| crystal | symmetry | theory | result |
|---|---|---|---|
| Zn$_2$Hg$_2$CdS$_5$ | No. 160 | HSE06 | computed widest gap near the Fermi level 1.267 eV; computed gap between filled and empty levels 1.267 eV |
| V$_2$Ta$_3$C$_5$ | No. 139 | r²SCAN | formation energy -0.64 eV per atom |